compound & system & functional & Ni–P interatomic distance (central atom to ligand) [angstrom] & minimum P-Ni-P angle [°] & largest angle subtended at Ni by two P atoms [°] \\
\hline
gaseous Ni(PF3)4 & name: tetrakis(trifluorophosphine)nickel & ωB97X-D3(BJ) & 2.088 & 109 & 110 \\